{"formula": "niobium metal", "sg": "Im-3m", "case": "Os solute substituting for Nb at the screw dislocation with Burgers vector 1/2⟨111⟩, Burgers vector 1/2⟨111⟩, line along ⟨111⟩, one defect per 8.5 Å of line", "xc": "DFT (PBEsol)", "nearest-neighbor distance of Os in the bulk [Å]": 2.78, "Löwdin charge of Os in the bulk [e]": 0.20}